Simulation summary

## Sc₂Te₂Se (Cc)
DFT (LDA) results
remark: doubtful: it includes the strain energy of another functional's geometry
energy of mixing ΔE_mix (reference states: Sc₂Se₃ and Sc₂Te₃, both in space group R3̄c): 24.23 meV/atom